Computed values

W replacing Al at the coincidence heterointerface of Al3Sc(111) and the Ta-terminated (0001) face of WC-prototype TaN, Al-site substitutional solute 3.6 Å off the interface plane, 1 solute per 0.87 nm², 1:4 surface-cell ratio, 0° in-plane rotation, TaN under -1.6% and -1.6% strain | DFT (r2SCAN) (remark: not checked against measurements; an idealized interface, with no sites tried inside the TaN) | E_seg vs. substitutional solute in bulk Al3Sc (E_seg < 0: segregation favored): 0.52 eV